{"compound": "α-cristobalite SiO2(101) slab terminated by 2.4 Me3SiO and 2.4 OH groups per nm² of surface", "system": "S atom (in a molecule with no bond to the surface; bonded to 3 O and C) of intact adsorbed MeSO3H, coverage = 0.61/nm2", "method": "PBEsol ΔSCF on r2SCAN+rVV10 geometries", "remark": "its lab check passed, but had no case like this; one of several forms of this termination", "core-level S 2p3/2 binding energy (from the vacuum level of the adsorbate-free surface, calibrated to one measured line) [eV]": 173.34}
{"compound": "all-amorphous HfO2-on-In2O3 stack", "system": "added S atom (bonded to 3 O at 1.50 to 1.51 Å and 1 In at 2.68 Å; 2.2 Å into the amorphous HfO2 from the interface) at an O vacancy with added S (charge +6; 2.2 Å into the amorphous HfO2 from the interface) in a stack", "method": "r2SCAN ΔSCF on HSE06 geometries", "remark": "atoms' shifts narrowly missed their lab check; one small model of the interface; includes a wider rearrangement of the stack", "core-level S 2p3/2 binding energy (from the valence band maximum of amorphous In2O3, calibrated to one measured line) [eV]": 166.84}
{"compound": "clean monoclinic ZrO2(-111) surface", "system": "S atom (bonded to H and C, and to Zr of the surface; donating an H bond to O) of intact adsorbed MeSH, coverage = 0.75/nm2", "method": "r2SCAN ΔSCF on r2SCAN+rVV10 geometries", "remark": "its lab check passed, but had no case like this; at best metastable, as a reacted form is lower", "core-level S 2p3/2 binding energy (from the vacuum level of the adsorbate-free surface, calibrated to one measured line) [eV]": 168.55}
{"compound": "pristine NiSi(010) in the Pnma setting with b as the smallest lattice parameter", "system": "S atom (bonded to H and C, and to Ni of the surface) of intact adsorbed BuSH, coverage = 0.89/nm2", "method": "PBEsol ΔSCF on r2SCAN+rVV10 geometries", "remark": "its lab check passed, but had no case like this; the thin slab distorts; the surface is metastable, as it has a lower form; at best metastable, as a reacted form is lower", "core-level S 2p3/2 binding energy (from the Fermi level, calibrated to one measured line) [eV]": 163.64}
{"compound": "fluorinated m-HfO2(-111) slab with 18.3 F atoms per nm² of surface", "system": "S atom (bonded to H and C, and to Hf of the surface) of intact adsorbed BuSH, coverage = 0.76/nm2", "method": "HSE06 ΔSCF on r2SCAN+rVV10 geometries", "remark": "its lab check passed, but had no case like this; the surface is metastable, as it has a lower form; a bond of the surface opens", "core-level S 2p3/2 binding energy (from the vacuum level of the adsorbate-free surface, calibrated to one measured line) [eV]": 169.80}
{"compound": "zinc-blende ZnS(110), with one H2S for each top Zn, a third of them split into SH and H", "system": "surface S atom (bonded to 3 Zn; accepting an H bond from N, accepting an H bond from S; 2.0 Å below the adsorbate-free surface's top heavy atom) beside reacted NH3 (turned into NH4 (with H from the slab, with no bond to the surface)), coverage 0.82 per nm²", "method": "r2SCAN ΔSCF on r2SCAN+rVV10 geometries", "remark": "its lab check passed, but had no case like this; the surface is metastable, as it has a lower form; other products may be lower", "core-level S 2p3/2 binding energy (from the vacuum level of the adsorbate-free surface, calibrated to one measured line) [eV]": 166.11, "core-level S 2p3/2 binding-energy shift (relative to the substrate's own line) [eV]": -0.26, "initial-state part of the S 2p3/2 shift (relative to the substrate's own line) [eV]": -0.39, "final-state (screening) part of the S 2p3/2 shift (relative to the substrate's own line) [eV]": 0.13}
{"compound": "bare Cu(100) surface", "system": "S atom (bonded to H and C, and to 2 Cu of the surface) of intact adsorbed EtSH, coverage = 0.99/nm2", "method": "PBEsol ΔSCF on r2SCAN+rVV10 geometries", "remark": "its lab check passed, but had no case like this", "core-level S 2p3/2 binding energy (from the Fermi level, calibrated to one measured line) [eV]": 163.97}